Simulation summary

crystal; space group; case; functional; remark; E_vac − E_CBM [eV]
BaZr2F10; C2/c, #15; (010) face, 2 F termination above BaF2, from the bulk band edges; HSE; -; 2.0
K2Sn2O3; I213; (110) surface, ending in half a plane of O over O and K2Sn2, from the bulk band edges; HSE; -; 2.0
C2H2AgClN2S2; P212121, #19; (010) face, H (out of NH) termination above Cl, S, AgC, N (out of NH) and C, from the bulk band edges; r2SCAN+rVV10; -; 3.1
SrCo2(PO4)2; P-1; (001) surface, ending in O over Co, from the bulk band edges; r2SCAN+U; -; 4.2
BaFe4O7; P63/m, #176; (0001) face, Fe termination above 3 O, from the bulk band edges; r2SCAN+U; -; 2.7
LaIrO3; Pnma, #62; (010) face, a half-occupied layer of Ir termination above O, from the bulk band edges; HSE; -; 3.5
Nd3Au3Bi4; I-43d, #220; (110) face, 2 Bi termination above NdAu, from the bulk band edges; r2SCAN+rVV10; 4f levels left out; 4.2
MgWO4; P2/c, #13; (22-1) face, 0.5 O (out of MgWO4) termination above MgWO3.5 (out of MgWO4) and MgWO4, from the bulk band edges; HSE; -; 4.8
ordered GeTe0.75Se0.25; R3m, #160; (11-20) face, a half-occupied layer of Te termination above Ge, from the bulk band edges; r2SCAN+rVV10; -; 4.2
TiGeO4; I-4m2, #119; (101) face, O termination above Ge, from the bulk band edges; HSE; -; 4.5
Sr2YGaS5; Cmc21; (100) surface, ending in Sr2YGaS5 over Sr2YGaS5, from the bulk band edges; HSE; -; 2.9
Rb2Mn3O4; C2/c; (010) surface, ending in 2 Rb (out of Rb2Mn2O2) over 2 O, Mn2O2 (out of Rb2Mn2O2) and Mn, from the bulk band edges; r2SCAN+U; The ionisation energy lies outside the usual range, so it may be wrong; -0.1
CsLiCdP2O7; Pmc21; (210) surface, ending in half a plane of O over half a plane of Cs2Li4O4, half a plane of O and O, from the bulk band edges; r²SCAN; -; 2.4
Sr3Ga4O9; P-1, #2; (010) face, O termination above Ga, from the bulk band edges; r²SCAN; -; 3.0
C8H8BF2LiN2O4; P21/m, #11; (110) face, F termination above H (out of CH2), BO (out of BOF), F (out of NF), C, H, COH (out of COH3), CO (out of COH) and C2H, from the bulk band edges; r2SCAN+rVV10; -; 3.8
ScVPt2Sn2; Pmn21, #31; (011) face, ScPt0.5 (out of ScPtSn) termination above Sn, from the bulk band edges; r²SCAN; -; 3.0